DFT results

A neutral missing Si atom (5-fold site) in CuLa₂Pt₄Si₃ (C222) (40-atom cell) was studied in DFT-PBEsol, where its mean radial shift ⟨Δr⟩ of the defect's first neighbours (negative if inward) equals 0.039 angstrom and its largest host-atom relaxation distance equals 0.391 angstrom.
Within evGW0@PBEsol, a Hf-on-Hg substitution in wurtzite-stannite Cu₂HgS₄Si (1 in 4) is found to have a calculated largest energy gap near the Fermi level of 1.099 eV and a calculated E_LUMO − E_HOMO of 1.099 eV.
Within PET-OMAD-S (machine-learned potential), Nb2CuSi2 (Immm) (remark: without LO-TO splitting) is found to have a top zone-centre optical mode of 448 cm^-1.
GeMg₃SiY₂ (P1̄) was studied in DFT-r2SCAN, where its mean nearest-neighbour (NN) separation for germanium equals 2.477 angstrom.